amorphous InGaZnO4 cooled from the melt at 270 K/ps, Zn atom (bonded to 4 O; 2.55 Å from the defect) at interstitial H (charge +1; as a hydroxyl; nearest metals Zn at 2.6 Å, Ga at 2.7 Å, In at 2.7 Å, Zn at 2.7 Å and Zn at 2.8 Å); DFT (r2SCAN) (remark: such values missed their lab check; a learned potential made the glass); electric quadrupole interaction constant C_Q(⁶⁷Zn) -35.4 MHz; EFG asymmetry parameter η 0.89
gallium zinc oxide (amorphous, 1 Ga per 5 Zn), Zn atom (bonded to 4 O at 1.93 to 2.22 Å), pristine, quenched model 2; DFT (r2SCAN) (remark: such values missed their lab check; a learned potential made the glass); electric quadrupole interaction constant C_Q(⁶⁷Zn) 24.8 MHz; EFG asymmetry parameter η 0.37